Computed values

formula, space group, theory, DOS near E_F (about ±0.2 eV) [states/eV per atom], average v_F [10⁵ m/s]
Ag1 In1 Ir1 Mg1, "F-43m, no. 216", SCAN, 0.361, 8.516